DFT results

| crystal | symmetry | system | theory | remark | E_surf [J/m²] |
|---|---|---|---|---|---|
| rock-salt ZrN | Fm-3m | (001) surface, 15.9 Å film | optB86b-vdW | doubtful: it includes the strain energy of another functional's geometry | 1.80 |
| IrCo2 | C2/c | (001) surface, 4.2 Å film | PBE | - | 2.13 |
| monoclinic ZrVSe4(010) surface | Pc | thickness t = 19.0 Å | r2SCAN | doubtful: it includes the strain energy of another functional's geometry | 0.84 |
| tetragonal Mg2CdO3(110) surface | I4/mmm | thickness t = 8.9 Å | PBEsol | - | 0.65 |